DFT (r2SCAN) gives a defect pair of arsenic on the silicon site and the fluorine interstitial in quartz (silicon dioxide) (P3₂21) (charge state 0) (remark: such values missed their lab check) an oxygen 1s initial-state core-level shift (CLS) in binding energy with respect to the pristine crystal, for the one atom with the lower value among 2 inequivalent types 3.2 Å from the center of the defect of -0.36 eV, an O 1s BE shift vs. defect-free bulk in the initial-state approximation (single atom 3.2 Å from the defect centre, higher-valued of 2 environments at this distance) of 0.07 eV, a Si 2p EB(defective) − EB(pristine) in the initial-state picture for an atom 3.5 Å from the defect centre of 0.22 eV, an O 1s EB(defective) − EB(pristine) in the initial-state picture for an atom 3.5 Å from the defect centre of -0.05 eV, a Si 2p EB(defective) − EB(pristine) in the initial-state picture for an atom 3.6 Å from the defect centre of -0.07 eV and a Si 2p EB(defective) − EB(pristine) in the initial-state picture for an atom 3.8 Å from the defect centre of -0.18 eV. DFT (r2SCAN) predicts that gold on the hafnium site in HfZrO₄ (HZO) (Pc) (polar o-phase, (001) planes stacked Hf/Zr/Hf/Zr, q = -3) (remark: such values missed their lab check) has an O 1s EB(defective) − EB(pristine) in the initial-state picture for an atom 2.9 Å from the defect centre of -1.06 eV, an O 1s EB(defective) − EB(pristine) in the initial-state picture for an atom 3.1 Å from the defect centre of -0.39 eV and an O 1s EB(defective) − EB(pristine) in the initial-state picture for an atom 3.6 Å from the defect centre of -0.31 eV. DFT (r2SCAN) gives Ge on Zr's site next to interstitial O in monoclinic ZrO2 (P21/c) (charge -2, on the O site with 3 Zr at 2.05 to 2.16 Å) (remark: such values missed their lab check) an O 1s EB(defective) − EB(pristine) in the initial-state picture for an atom 3.1 Å from the defect centre of -0.64 eV, an O 1s EB(defective) − EB(pristine) in the initial-state picture for an atom 3.2 Å from the defect centre of -0.49 eV, an O 1s EB(defective) − EB(pristine) in the initial-state picture for an atom 3.3 Å from the defect centre of -0.54 eV, an O 1s EB(defective) − EB(pristine) in the initial-state picture for an atom 3.5 Å from the defect centre of -0.53 eV, an O 1s EB(defective) − EB(pristine) in the initial-state picture for an atom 3.6 Å from the defect centre of 0.36 eV and an O 1s EB(defective) − EB(pristine) in the initial-state picture for an atom 4.0 Å from the defect centre of -0.70 eV. DFT (r2SCAN) gives lead on the hafnium site in monoclinic hafnium dioxide (charge state -2) (remark: such values missed their lab check) an O 1s EB(defective) − EB(pristine) in the initial-state picture for an atom 2.2 Å from the defect centre of -0.69 eV, an O 1s EB(defective) − EB(pristine) in the initial-state picture for an atom 2.3 Å from the defect centre of -0.86 eV, an initial-state O 1s BE shift vs. the perfect crystal (avg. of 2 atoms, 2.4 Å from defect center) of -0.71 eV, a mean O 1s BE shift vs. defect-free bulk in the initial-state approximation (2 atoms 2.5 Å from the defect centre, lower-valued of 2 groups at this distance) of -0.82 eV, an O 1s BE shift vs. defect-free bulk in the initial-state approximation (single atom 2.5 Å from the defect centre, higher-valued of 2 environments at this distance) of -0.65 eV and an O 1s EB(defective) − EB(pristine) in the initial-state picture for an atom 3.6 Å from the defect centre of -0.43 eV. DFT (r2SCAN) predicts that Si on Al's site in α-Al2O3 (R-3c) (charge -1) (remark: such values missed their lab check) has an initial-state O 1s BE shift vs. the perfect crystal (avg. of 3 atoms, 1.7 Å from defect center) of 0.57 eV, an initial-state O 1s BE shift vs. the perfect crystal (avg. of 3 atoms, 2.6 Å from defect center) of -1.53 eV, an initial-state O 1s BE shift vs. the perfect crystal (avg. of 3 atoms, 3.1 Å from defect center) of -0.59 eV and an O 1s EB(defective) − EB(pristine) in the initial-state picture for an atom 4.5 Å from the defect centre of -0.69 eV. DFT (r2SCAN) gives W on In's site next to interstitial O in InGaZnO4 (P2/m) (Ga and Zn ordered in rows, charge +3, on the In site with 6 O at 2.17 to 2.23 Å and the O site with 1 Ga at 1.94 Å and 3 In at 2.21 to 2.23 Å) (remark: such values missed their lab check) an O 1s EB(defective) − EB(pristine) in the initial-state picture for an atom 2.8 Å from the defect centre of 1.80 eV, an O 1s EB(defective) − EB(pristine) in the initial-state picture for an atom 3.1 Å from the defect centre of 1.57 eV, an O 1s EB(defective) − EB(pristine) in the initial-state picture for an atom 3.2 Å from the defect centre of 0.88 eV, an O 1s EB(defective) − EB(pristine) in the initial-state picture for an atom 4.1 Å from the defect centre of 0.72 eV, an O 1s EB(defective) − EB(pristine) in the initial-state picture for an atom 5.9 Å from the defect centre of 1.28 eV and an O 1s EB(defective) − EB(pristine) in the initial-state picture for an atom 6.0 Å from the defect centre of 1.37 eV.